amorphous InGaZnO4, reaction Zn-O + HBr → Zn-Br + H-O of one molecule with one Zn-O bond, at one 2.05 Å bond picked for a low transition state, with the attacked Zn bonded to 4 O, and the leaving O to 2 Ga and 2 Zn at angles of 99°, 113° and 126° to the bond, in the product; r²SCAN+rVV10 (remark: a learned potential made the glass; other bonds change too; the molecule falls apart with no barrier); Bader charge of the attacked Zn 1.24 e; Bader charge of the leaving O -1.30 e; Bader charge of the molecule's Br -0.58 e; Bader charge of the transferred H 0.60 e
amorphous phase of Zn2SiO4, reaction Zn-O + HF → Zn-F + H-O of one molecule with one Zn-O bond, at one 1.95 Å bond picked as typical, with the attacked Zn bonded to 4 O, and the leaving O to 1 Si and 2 Zn at angles of 109° and 135° to the bond, with the molecule beside it, before it reacts; r²SCAN+rVV10 (remark: a learned potential made the glass); Bader charge of the attacked Zn 1.37 e; Bader charge of the leaving O -1.47 e; Bader charge of the molecule's F -0.80 e; Bader charge of the transferred H 0.71 e